BiMgO6Sb (P4_2nm) was studied in r²SCAN, where its bulk modulus equals 162 GPa.
a L12 CrPt3(111) slab (slab: large) was studied in RPBE, where its energy of hydrogen adsorption with the revised Perdew–Burke–Ernzerhof (RPBE) functional equals -0.41 eV, its CO adsorption energy (RPBE) equals -1.37 eV and its RPBE adsorption energy of H relative to that of CO equals 0.96 eV.
Within r²SCAN, a He interstitial (He_i) in CHfN4Sc3 (Cmmm) is found to have a binding energy of a single interstitial He atom of -0.03 eV, a ΔV on adding one He atom of 0.3 Å3 and a change in total magnetic moment of the cell on adding one He atom of 0.00 μB.
Within r²SCAN, a GaMn(102) slab (Pnma) is found to have a γ_surf of 1.16 J/m².
Within r²SCAN, CMo (Immm) is found to have a calculated E_g of 0.00 eV. Experimentally, CMo (NaCl type, Fm-3m) has a band gap of 0 eV (a metal, no gap).
BaCaCuH5 (Ama2) was studied in r2SCAN+rVV10, where its D_calc equals 3.79 g cm⁻³, its energy relative to competing phases equals 40 meV per atom and its cohesive energy (E_coh) equals 3.03 eV/atom.
an O2RbTi(10-11) slab (R-3m) was studied in DFT-LDA (remark: perhaps lowered by a distortion), where its γ_surf equals 0.79 J/m².
Within r²SCAN, Ba5Cl10O8Si4 (P-3m1) is found to have a calculated E_g of 4.78 eV.
Within r²SCAN, a HfSiW(101) slab (Pnma) is found to have a workfunction of 3.84 eV.
Within r2SCAN+rVV10, SrTh13RuS13 (P4/mmm) is found to have a ΔE_f of -1.97 eV/atom.
MgPt3In5Te (Fmm2) was studied in GGA-PBEsol, where its bulk modulus equals 98 GPa.
Within r²SCAN, an As3Hf6Rh7Te4(12-32) slab (R3) (remark: may be polar) is found to have a γ_surf of 1.50 J/m².